compound, symmetry, method, result
Ge3Hf2SnO9, "P3m1, no. 156", MACE-MPA-0 (machine-learned potential), shear modulus (Hill average) 43.18 GPa; Young's modulus (Hill average) 114.3 GPa; elastic constant C11 215.7 GPa; elastic constant C12 110.2 GPa; elastic constant C13 63.87 GPa; elastic constant C33 124.1 GPa
TaWIr2, "P4/mmm, no. 123", MACE-MPA-0 (machine-learned potential), shear modulus (Hill average) 148.8 GPa; Young's modulus (Hill average) 385.9 GPa; elastic constant C11 582.0 GPa; elastic constant C12 172.2 GPa; elastic constant C13 206.6 GPa; elastic constant C33 515.7 GPa
ordered Ge2.5Si0.5N4, "R-3m, no. 166", PET-OMat-S+D3(BJ) (machine-learned potential), shear modulus (Hill average) 186.5 GPa; Young's modulus (Hill average) 439.1 GPa; elastic constant C11 514.5 GPa; elastic constant C12 114.5 GPa; elastic constant C13 54.58 GPa; elastic constant C33 566.5 GPa
SmNiFeSn2, "I-4m2, no. 119", MACE-MPA-0 (machine-learned potential), shear modulus (Hill average) 12.51 GPa; Young's modulus (Hill average) 35.60 GPa; elastic constant C11 97.91 GPa; elastic constant C12 54.83 GPa; elastic constant C13 73.23 GPa; elastic constant C33 105.8 GPa
VNbCN, "P-6m2, no. 187", PET-MAD-S 1.6 (machine-learned potential), shear modulus (Hill average) 77.92 GPa; Young's modulus (Hill average) 210.5 GPa; Poisson's ratio (Hill average) 0.351; longitudinal speed of sound in a polycrystal 7.503 km/s; transverse speed of sound in a polycrystal 3.598 km/s; elastic Debye temperature 530.3 K
Mg3Sn, Pm-3m, PET-MAD-S 1.6 (machine-learned potential), shear modulus (Hill average) 28.64 GPa; Young's modulus (Hill average) 70.90 GPa; elastic constant C11 83.17 GPa; elastic constant C12 26.03 GPa; elastic constant C44 28.68 GPa; Poisson's ratio (Hill average) 0.238
ordered Mg0.5Zn0.5Lu2Pd, "R-3m, no. 166", MACE-MPA-0 (machine-learned potential), shear modulus (Hill average) 26.48 GPa; Young's modulus (Hill average) 71.28 GPa; elastic constant C11 117.2 GPa; elastic constant C12 61.83 GPa; elastic constant C13 55.95 GPa; elastic constant C33 112.9 GPa
SrTiSi2, Pmc21, PET-OMAD-S (machine-learned potential), shear modulus (Hill average) 49.03 GPa; Young's modulus (Hill average) 115.9 GPa